Computed values

[DFT-LDA] YIn3N4 (space group Pm-3m), neutral N vacancy (next to 4 In and 2 Y), 32-atom cell, from the pure elements: formation enthalpy = 1.6 eV
[r2SCAN meta-GGA] RbAuI3(100) surface (space group #12), 5.9 Å film: surface formation energy = 0.1 J/m²
[DFT-LDA] ordered Sn0.2Ge0.8Se0.4Te0.6(010) surface (space group #8), 6.2 Å film: VBM depth below vacuum = 4.9 eV
[optB88-vdW] B6P(0001) surface (space group #166), 7.9 Å film: VBM depth below vacuum = 5.6 eV
[DFT (PBEsol)] PdAu, (11-20) film, about 7 Å thick ({110} on the underlying cubic axes), with Ni for the outermost Pd: DOS spin polarization near E_F = -54.25 %, max. atomic spin moment m_s = 0.812 μ_B
[rVV10] SrHfSe6, 2D sheet (remark: doubtful): E_vac − E_F = 5.6 eV
[WC] L12 Ni3Pd(111) surface (space group #221), 8.4 Å film (remark: doubtful: it includes the strain energy of another functional's geometry): surface formation energy = 2.2 J/m²
[revPBE] IrAl3(111) surface (space group #221), 8.9 Å film (remark: doubtful: it includes the strain energy of another functional's geometry): surface formation energy = 0.8 J/m²
[DFT (PBEsol)] AuCuSn2 (space group Imm2), (010) surface, 5.3 Å film: mean NN distance = 2.639 Å, distance between the top and bottom atomic planes of the slab = 4.716 Å, shortest interatomic distance d_min = 2.413 Å
[r2SCAN meta-GGA] tetragonal ZrAl3(100) surface, 8.0 Å film: E_vac − E_F = 4.3 eV; vs measured: ZrAl3 (phase not stated): work function 3.31 eV (1400 K, approximate)
[DFT (PBE)] HfO2(100) surface (space group #137), 8.9 Å film (remark: doubtful: it includes the strain energy of another functional's geometry): surface formation energy = 1.4 J/m²
[DFT (PBE)] orthorhombic MgGeN2(100) surface (space group #33), 13.9 Å film: CBM depth below vacuum = 3.5 eV